gaseous Ni(C2H4)(CO), name: carbonyl(ethylene)nickel by binary-encounter-Bethe (BEB) theory on G0W0 levels//ωB97X-D3(BJ) (remark: not checked against measurements) → total electron-impact ionization cross section at 8 eV 0.0893 Å², total electron-impact ionization cross section at 10 eV 0.688 Å², total electron-impact ionization cross section at 12 eV 1.34 Å², total electron-impact ionization cross section at 15 eV 2.46 Å², total electron-impact ionization cross section at 20 eV 4.93 Å², total electron-impact ionization cross section at 30 eV 8.78 Å²
surface reaction Al(CH3CH(CH2)CH3)Cl2(ads) → AlCl2(ads) + CH3CH(CH2)CH3(ads) on the Al termination of NiAl(100) by RPBE//rev-vdW-DF2 (remark: the barrier may be far too high, as the top wasn't joined to the reactant; no saddle, as the path falls straight to the products) → energy barrier of the proposed pathway from the adsorbed reactant 0.62 eV, energy of the highest point on the proposed path relative to the gas-phase reactant -0.97 eV
Si DB with Si_2O backbonding near the Al$_2$O$_3$/Si(001) interface, 0.6 Å into the Si from interface 2, the lower (001) face of Si against Al2O3, total charge 0, reaction: Si• + HCl → Si-Cl + H by HSE06 + transition-state theory with a kT/h prefactor (remark: one path at one site in one model; the released atom ends up bonded, not free; an end point may not be fully relaxed; more than one step, with one saddle converged; not checked against measurements) → log10(k$_{rev}$/s⁻¹) with zero-point energy correction at 125 °C -3.4, log10(k$_{rev}$/s⁻¹) with zero-point energy correction at 400 °C 3.5
the reaction HfBr* → Hf* + Br* on Hf/N-terminated HfN(100) by harmonic transition-state theory on optB88-vdW//rev-vdW-DF2 (remark: the same calculation in rev-vdW-DF2 missed its lab check on barriers) → log10 of the rate constant of the forward reaction in s⁻¹ at 200 °C 6.2, log10 of the rate constant of the forward reaction in s⁻¹ at 300 °C 7.3, log10 of the rate constant of the forward reaction in s⁻¹ at 400 °C 8.1, common logarithm of the rate constant of the back reaction in s⁻¹ per site, at 300 °C and unit coverages 11.4
diamond-cubic Ge in Fd-3m, As on Ge's site next to S on Ge's site, at the measured lattice, charge +1, atom: Ge with 1 S at 2.37 Å and 3 Ge at 2.43 to 2.47 Å, 2.4 Å from the defect by r²SCAN → Ge Bader charge q (ground state) 0.27 e, Bader charge difference Δq of Ge (defective minus pristine crystal) 0.27 e
amorphous Ga-Zn oxide (Ga:Zn = 1:5), O atom (bonded to 4 Zn; to 5 Zn without the defect; 3.00 Å from the defect) at an O vacancy holding two H (charge +2; as one H on metal and a hydroxyl; the missing O was bonded to 1 Ga and 3 Zn; nearest metals Ga at 1.7 Å, Zn at 2.1 Å, Zn at 2.1 Å, Zn at 2.3 Å and Zn at 3.4 Å) by LAK on r2SCAN geometries (remark: such values missed their lab check; a learned potential made the glass; the sign means little, as η is near 1) → ¹⁷O QCC (C_Q) -1.84 MHz
first intermediate in the aqueous cleavage of the Si-N bond of Si(NHSiH3)2(NH2)-NHSiH3 (a cluster model of silicon nitride) by HF2⁻ with NH4⁺, 3 further explicit waters, etchant at 1 mol/L, its parts already together, associative path; at this point: adduct by B3LYP-D4/C-PCM → distance between the central Si and the leaving N 1.737 Å, new Si–F bond length 1.751 Å, entering group–reaction centre–leaving group bond angle 90 degrees
bare Si(100), with buckled dimers (p(2×2)), Cl atom (bonded to Mo) of intact adsorbed MoO2Cl2, coverage 0.85 per nm² by r2SCAN ΔSCF on r2SCAN+rVV10 geometries (remark: not checked against measurements; at best metastable, as a reacted form is lower) → initial-state component of the Cl 2p3/2 binding energy shift with respect to Cl bound to Mo in gaseous MoO$_2$Cl$_2$ -0.38 eV
one-electron reduction of [Cu(C$_5$H$_7$O$_2$)$_2$(H$_2$O)] in water, yielding [Cu(C$_5$H$_7$O$_2$)$_2$]⁻ plus free H$_2$O, ligand, in any protonation state: acetylacetonate by ωB97M-V/SMD//B3LYP-D4 with 12 explicit outer waters (remark: the method's mean absolute error on like measurements is 0.19 V) → E° vs SHE -0.47 V
hydroxylated MgO(111), with 13.1 bridging OH per nm², reaction O-H* + SiH3(NiPr2) → O-SiH3* + HNiPr2 (first ligand exchange), 0.91 nm² cell by HSE06-D3(BJ)//r2SCAN+rVV10 → calculated E$_{LUMO}$ − E$_{HOMO}$ of the thin slab before the step (surface states counted) 3.84 eV, pre-reaction HOMO level of the slab relative to E$_{vac}$ -4.51 eV, slab LUMO energy relative to vacuum before the reaction step -0.67 eV, calculated gap between the highest occupied and lowest unoccupied levels of the reacted thin slab (surface states included, any gaseous product removed) 3.79 eV, highest occupied level of the slab relative to the vacuum level after the reaction and removal of any gaseous product -5.28 eV, vacuum-referenced LUMO level of the slab after the step and desorption of any gaseous product -1.49 eV
α-cristobalite SiO2(101) with 4.9 single silanols per nm², band of the O-H stretch of OH bonded to Si (one mode per cell) at the reacting site before the step O-MoOCl3* + H2O → O-MoOCl2(OH)* + HCl (earlier: MoOCl4 binds at O-H and loses Cl as HCl), 1.6 nm² cell by r2SCAN+rVV10 (remark: not checked against measurements) → infrared intensity per cell for polarization perpendicular to the surface 9.6 km/mol
antipolar Pbca phase of HfO$_2$ with Al and Ta substituted on 6.25% and 6.25% of the cation sites, respectively, clamped to the polar phase's (001) plane at 0% biaxial strain, in its own lowest orientation, one quasi-random Hf28Al2Ta2O64 cell by r²SCAN (remark: not checked against measurements) → film energy relative to the polar orthorhombic phase (Pca2_1) film 15.3 meV per formula unit
decomposition of adsorbed Mo(acac)3 to adsorbed Mo(acac)2 and adsorbed acetylacetonate on the molybdenum (110) surface precovered with 24.0 boron atoms per square nanometer, 1.75 nm² cell, acac: acetylacetonate by harmonic transition-state theory on RPBE//rev-vdW-DF2 (remark: the search may have missed a lower arrangement of the layer; DFT didn't follow the whole path; may be too fast, as any rise to the separated fragments isn't counted; the reactant is unbound in this method, so this means little) → log10 of the rate constant of the forward reaction in s⁻¹ at 200 °C 10.6, log10 of the rate constant of the forward reaction in s⁻¹ at 300 °C 11.4, log10 of the rate constant of the forward reaction in s⁻¹ at 400 °C 12.1
amorphous Ga-Zn oxide (Ga:Zn = 5:1), Ga atom (neighbours O at 1.82, 1.87, 1.94 and 1.97 Å; nearest metal Ga at 2.84 Å; 1.64 Å from the defect) at an O vacancy with one H 2.3 Å away (charge 0; as H on metal; the missing O was bonded to 3 Ga; the metals nearest to the vacant site are Ga at 1.6 Å, Ga at 1.7 Å, Ga at 1.9 Å, Zn at 3.2 Å and Ga at 3.3 Å) by HSE06 on r2SCAN geometries (remark: a learned potential made the glass; this form is never the stable one in HSE06) → site-projected s spin magnetisation (PAW sphere) 0.035 electrons, l = 1 projected spin population in the atom's PAW augmentation sphere 0.037 electrons, n$_d$↑ − n$_d$↓ in the atom's PAW sphere 0.015 electrons
amorphous InGaZnO_x (In/Ga/Zn molar ratio 4/1/1), O atom (neighbours Ga at 1.82 Å (which has 4 O), In at 2.10 Å (4 O), In at 2.14 Å (5 O); 2.39 Å from the defect) at an O vacancy (charge 0; the missing O was bonded to 2 In and 1 Ga; nearest metals Ga at 1.6 Å, In at 1.8 Å, In at 2.5 Å, In at 3.3 Å and In at 3.5 Å) by r²SCAN (remark: not checked against measurements; a learned potential made the glass; with the core hole its sign may differ) → initial-state O 1s core-level shift (CLS) from the mean O binding energy in the defect-free film 0.30 eV, initial-state contribution to the O 1s binding energy shift, referenced to the same atom with no defect present 0.39 eV
C-type yttrium oxide, $\mathrm{V_{Y}}$-$\mathrm{V_{O}}$, charge -2, spin 1/2, on the Y site with 6 O at a mean 2.28 Å, about C1 symmetry, nucleus: O with 4 Y at 2.22 to 2.34 Å, 4.29 Å from the atom with the most spin by HSE06 (remark: the sign means little, as η is near 1) → ¹⁷O quadrupolar coupling constant C$_Q$ 0.75 MHz, η$_{EFG}$ 0.91
HZO (HfZrO$_4$) in No. 65, point defect $\mathrm{Ce_{Hf}}$ by r²SCAN → number of unpaired electrons in the 0 charge state 0.0, number of unpaired electrons in the -1 charge state 1, Ce site-projected magnetic moment inside the PAW augmentation sphere, defect charge -1 0.95 Bohr magnetons
IGZO (InGaZnO$_4$) in No. 10, $\mathrm{Zn_{Ga}}$-$\mathrm{Sn_{In}}$, with its cations ordered, on the In site with 6 O neighbours at a mean 2.19 Å, net spin 1 μB at charge +1 and 0 μB at charge 0 by HSE06 → offset ΔQ of the potential energy curve minima for charge states +1 and 0 2.70 amu^½ Å, maximum ionic displacement between the +1 and 0 charge states 0.15 Å
amorphous InGaZnO_x (In/Ga/Zn molar ratio 2/3/1), Ga atom (bonded to 4 O; 2.40 Å from the defect) at an O vacancy (charge +2; the missing O was bonded to 1 In, 2 Ga and 1 Zn; nearest metals In at 2.0 Å, Ga at 2.0 Å, Zn at 2.2 Å, Ga at 2.4 Å and Ga at 3.4 Å) by r²SCAN (remark: such values missed their lab check; a learned potential made the glass; includes a lasting rearrangement of the glass; the sign means little, as η is near 1) → ⁷¹Ga NMR quadrupolar coupling parameter C_Q -10.7 MHz, quadrupolar asymmetry 0.99
heavily doped AlSb (F-43m) with 3.12% substitution of Al by Zn ([Zn] = 5.4×10²⁰ cm⁻³), periodic array of neutral dopants, at the undoped r2SCAN+rVV10 lattice, no spin-orbit coupling by TASK on r2SCAN geometries (remark: not checked against measurements) → E$_V$ − E$_F$ (undoped host with the same number of holes in jellium) 0.181 eV
clean AlN(10$\bar{1}$0), ordered monolayer of the thiol C2H6S (R-SH → RS* + H*, R = ethyl, H* on a surface anion) by optB88-vdW on rev-vdW-DF2 geometries (remark: this kind of calculation missed its lab check) → SAM packing density with the lowest energy per adsorbate (2.59 vs 3.24 vs 4.32) 3.24 molecules/nm²
titanium monosilicide (TiSi) in No. 62, Cu diffusing by the vacancy mechanism, on Ti's site, paired with a vacancy of Ti, axes b < c < a by RPBE on r2SCAN geometries (remark: not checked against measurements; activation energies built on it missed their lab check) → E$_m$ along [010] 2.93 eV, upper bound on the 3D migration barrier 3.38 eV, E$_{saddle}$,max (solute hops) − E$_{min}$ (solute–vacancy pair) 1.06 eV
perovskite SrTiO3 with 1 Bi for Sr and 1 Sc for Ti in 8 formula units, one quasi-random cell, stress-free, space group R3 by r2SCAN+rVV10 (remark: not checked against measurements) → average bond length d$_{av}$ of Sc 2.060 Å, minimum Sc bond distance d$_{min}$ 2.016 Å, effective CN of Sc atoms 5.9, maximum scandium offset with respect to its site in the ideal structure 0.13 Å, maximum oxygen offset with respect to its site in the ideal structure 0.35 Å
amorphous In-Zn oxide (In:Zn = 1:1), Zn atom (bonded to 4 O at 1.89 to 2.09 Å), defect-free, quenched sample 7 by r2SCAN with semicore states (remark: such values missed their lab check; a learned potential made the glass) → ⁶⁷Zn quadrupole coupling constant (C_Q) 28.6 MHz